Bi1 Cl12 Fr4 Sb1 in P4/mmm; r2SCAN+rVV10; nearest neighbours (Sb–Cl) 2.39 Å; nearest neighbours (Bi–Cl) 2.71 Å; nearest neighbours (Fr–Cl) 3.58 Å